Simulation summary

Within RPBE//rev-vdW-DF2, the reaction Zr(N(CH3)2)3(Cp)* → Zr(N(CH3)2)2(Cp)* + N(CH3)2* on Al-terminated D023-ZrAl3(110) (remark: the reactant is unbound in this method, so this means little) is found to have an activation energy from the adsorbed reactant of 0.51 eV.